Simulation summary

Q: What does rev-vdW-DF2 give for monoclinic Sr4GeTeI2 (P2/m, no. 10)?
A: The lowest optical phonon at the zone centre (negative if imaginary) is 39.70 cm⁻¹.

Q: What does DFT (PBEsol) give for monoclinic ordered Sr2AsCl0.5Br0.5 (P2/m, no. 10)?
A: The hole mass (harmonic mean over directions) is 0.564 m_e, the shear modulus (Hill average) is 18.67 GPa, the Young's modulus (Hill average) is 46.55 GPa, the Poisson's ratio (Hill average) is 0.247 and the longitudinal speed of sound in a polycrystal is 3.675 km/s.

Q: What does HSE06 hybrid DFT give for rhombohedral KHSe (R3m, no. 160)?
A: The calculated band gap is 3.8 eV.

Q: What does HSE06 hybrid DFT give for Ti2VSn (P4/mmm)?
A: The elastic constant C13 is 98.42 GPa, the elastic constant C33 is 217.4 GPa, the elastic constant C44 is 56.41 GPa, the Poisson's ratio (Hill average) is 0.319, the longitudinal speed of sound in a polycrystal is 5.712 km/s and the transverse speed of sound in a polycrystal is 2.943 km/s.